Calculated properties

a-InGaZnO$_4$ model prepared by cooling at 270 K/ps, In atom (bonded to 6 O; 3.79 Å from the defect) at an O vacancy (charge +2; the missing O was bonded to 1 In and 3 Zn; nearest metals Zn at 1.9 Å, Zn at 2.1 Å, In at 2.6 Å, Zn at 2.9 Å and Ga at 3.3 Å) by r²SCAN (remark: not checked against measurements; a learned potential made the glass; includes a lasting rearrangement of the glass; without the cell's charged background, about 0.2 eV higher per unit of positive charge; with the core hole its sign may differ) => In 1s BE shift (initial state only) vs. mean In BE of the defect-free film -0.06 eV, In 1s BE shift (initial state only, same atom, defective minus pristine) 0.27 eV
amorphous In-Ga-Zn-O (In:Ga:Zn = 2:2:1), In atom (with a share of the trapped electrons; neighbours O at 2.10, 2.12, 2.32 and 2.40 Å; nearest metal In at 2.77 Å; 2.47 Å from the defect) at interstitial H (charge -1; as a hydroxyl; nearest metals In at 2.5 Å, In at 2.7 Å, Ga at 2.8 Å, In at 2.8 Å and In at 2.9 Å) by r²SCAN (remark: not checked against measurements; a learned potential made the glass; metals trap two of the electrons, and in HSE06 such forms are almost never as stable as charge +1; without the cell's charged background, about 0.2 eV higher per unit of positive charge; with the core hole its sign may differ) => In 1s BE shift (initial state only) vs. mean In BE of the defect-free film 0.22 eV, In 1s BE shift (initial state only, same atom, defective minus pristine) -0.04 eV
amorphous In-Ga-Zn-O (In:Ga:Zn = 3:1:1), In atom (bonded to 5 O; 2.87 Å from the defect) at an O vacancy holding one H (charge +1; as H on metal; the missing O was bonded to 3 In and 1 Ga; nearest metals Ga at 2.0 Å, In at 2.3 Å, In at 2.4 Å, In at 2.5 Å and In at 2.9 Å) by r²SCAN (remark: not checked against measurements; a learned potential made the glass; without the cell's charged background, about 0.2 eV higher per unit of positive charge; with the core hole its sign may differ) => In 1s BE shift (initial state only) vs. mean In BE of the defect-free film 0.41 eV, In 1s BE shift (initial state only, same atom, defective minus pristine) 0.05 eV
amorphous indium-zinc oxide (2:1 In:Zn), In atom (bonded to 5 O; 2.68 Å from the defect) at an O vacancy (charge +2; the missing O was bonded to 3 In and 1 Zn; nearest metals Zn at 1.9 Å, In at 2.3 Å, In at 2.6 Å, In at 2.7 Å and In at 3.2 Å) by r²SCAN (remark: not checked against measurements; a learned potential made the glass; without the cell's charged background, about 0.2 eV higher per unit of positive charge; with the core hole its sign may differ) => In 1s BE shift (initial state only) vs. mean In BE of the defect-free film 0.31 eV, In 1s BE shift (initial state only, same atom, defective minus pristine) 0.58 eV